{"compound": "rhombohedral TiSn₃S₈", "space_group": "R3̄m, #166", "system": "+2% uniaxial strain along [1-100]", "method": "DFT (r2SCAN)", "length of lattice vector a [Å]": 7.472, "unit-cell parameter c [Å]": 17.43, "volumetric mass density [g/cm3]": 3.955, "average distance from each atom to its closest neighbor [Å]": 2.511, "shortest Sn–neighbor distance in the first coordination shell [Å]": 2.563, "longest Sn bond length in the first coordination shell [Å]": 2.595}
{"compound": "trigonal HfZr₂CN₂", "space_group": "P3m1, #156", "system": "-3% biaxial strain in the (11-20) plane", "method": "PBE+rVV10L", "electronic DOS in a window of about ±0.2 eV centered on the Fermi energy [states/eV per atom]": 0.275}
{"compound": "monoclinic MgZnO₂", "space_group": "Pm, #6", "system": "-0.75% biaxial strain in the (001) plane", "method": "DFT (LDA)", "electron effective mass m* [m_0]": 0.26}
{"compound": "tetragonal HfZr₃Se₈", "space_group": "P4̄m2, #115", "method": "PBE0@PBE", "remark": "doubtful: the step to a band edge, which was taken from another method's bands, may not hold here", "calculated E_gap [eV]": 1.76}
{"compound": "PbSn", "space_group": "F222", "method": "DFT-PBEsol", "electronic DOS in a window of about ±0.2 eV centered on the Fermi energy [states/eV per atom]": 0.541}
{"compound": "hexagonal Mn₂SbBi", "space_group": "P6̄m2, #187", "method": "DFT-PBEsol", "magnetic moment per atom [μB/atom]": 1.69}
{"compound": "monoclinic Ga₃AlN₃P", "space_group": "Cm, #8", "system": "-2% uniaxial strain along [001]", "method": "DFT-PBEsol", "calculated E_gap [eV]": 0.00}
{"compound": "GeSi3O8", "space_group": "P312", "method": "DFT (r2SCAN)", "volumetric mass density [g/cm3]": 2.440, "average distance from each atom to its closest neighbor [Å]": 1.623, "length of lattice vector a [Å]": 5.064, "unit-cell parameter c [Å]": 17.45}
{"compound": "monoclinic GaAlPSb", "space_group": "Pm, #6", "method": "DFT (r2SCAN)", "total-energy difference E − E(ordered Pmm2) [meV/atom]": -0.720}
{"compound": "rhombohedral GaBN₂", "space_group": "R3m, #160", "method": "PET-OMat-S (machine-learned potential)", "bulk elastic modulus [GPa]": 227}
{"compound": "rhombohedral CdSnSbBi", "space_group": "R3m, #160", "method": "DFT-PBE", "electronic DOS in a window of about ±0.2 eV centered on the Fermi energy [states/eV per atom]": 0.192, "average Fermi velocity [10⁵ m/s]": 4.542}
{"compound": "SiC", "space_group": "Pmm2", "system": "+4.5% biaxial strain in the (100) plane, other dimensions held", "method": "SevenNet-0 (machine-learned potential)", "remark": "doubtful: it relaxed to a cell whose proportions differ from the given one's by over 8%", "energy relative to the unstrained structure [meV/atom]": 42.65, "mean biaxial stress (tension positive) [GPa]": 13.51}
{"compound": "Hf5AlSiC3", "space_group": "R3m", "system": "+2% biaxial strain in the (0001) plane", "method": "DFT (r2SCAN)", "electronic DOS in a window of about ±0.2 eV centered on the Fermi energy [states/eV per atom]": 0.299}
{"compound": "rhombohedral Eu₄Ir₇Rh₃B₄", "space_group": "R3̄m, #166", "method": "PBE+U", "length of lattice vector a [Å]": 5.571, "unit-cell parameter c [Å]": 31.64}
{"compound": "BiSb₅Se₉", "system": "2D sheet, +2.4% uniaxial strain in its plane, at right angles to a shortest lattice vector", "method": "HSE06@PBE", "calculated minimum vertical band gap [eV]": 1.224}
{"compound": "cubic KBiTi₂O₆", "space_group": "Fm3̄m, #225", "system": "at 4 GPa", "method": "revPBE", "calculated E_gap [eV]": 1.52, "experiment": "K0.5Bi0.5TiO3 (alloy, P4mm) at ambient pressure: optical gap = 3.01 eV (ceramic, direct, UV-visible)"}